Simulation summary

Ca2RhF8(0 0 1) slab (space group C2/m), film thickness 12.7 Å | PBEsol | surface formation energy 0.4 J/m^2
MgRu2Sn2(1 0 0) slab (space group P4/mbm), film thickness 3.7 Å | PBEsol | surface formation energy 1.8 J/m^2
CoPdNi2 (space group P-6m2), (11-20) surface, 7.7 Å film | EAM (force field) | surface formation energy 1.8 J/m^2
TiCu3(1 0 0) slab (space group Pmmn), film thickness 6.4 Å | WC (remark: doubtful: it includes the strain energy of another functional's geometry) | surface formation energy 2.3 J/m^2